Simulation summary

formula, symmetry, method, remark, result
tetragonal RuWN, "P4/nmm, tetragonal", DFT (LDA), doubtful: it includes the strain energy of another functional's geometry, formation energy per atom -0.42 eV/atom
cubic Ru2CuAl, "Fm-3m, cubic", DFT-PBE, -, density of states N(E) averaged over approximately EF ± 0.2 eV 1.222 states/eV per atom; mean magnitude of the group velocity on the Fermi surface 3.553 10⁵ m/s
cubic In4P3N, "P-43m, cubic", SCAN, -, calculated band gap 0.00 eV
tetragonal HfNi2Si2, "I4/mmm, tetragonal", PET-OMAD-S (machine-learned potential), without LO-TO splitting, highest optical phonon frequency at Γ 521 cm-1